Computed values

r²SCAN+rVV10 run on face-centered cubic Pd(100) grown on tetragonal Ba2ZnN2(001) (remark: this method failed a lab check: work of separation) finished: work of separation = 1.61 J/m²
r²SCAN+rVV10 run on anosovite-type Ta3N5(110) grown on cubic MgAl2O4(111) finished: work of separation = 2.36 J/m², shortest distance across the interface = 1.80 Å, interface dipole = 3.29 eV